Calculated properties

Formula; Case; Theory; Remark; A_iso(77Se) of the atom with the highest spin population, q = +1 [MHz]
Se atom taking the place of an N dangling-bond atom backed by two Al and one Ga, near the interface of SiO₂ deposited on polar-face Al₀.₂₅Ga₀.₇₅N; 1.0 Å into the Al0.25Ga0.75N from interface 2, the N face, (000-1), of Al0.25Ga0.75N against SiO2; DFT-HSE06; "one site in one model; this method missed its lab check"; 778.8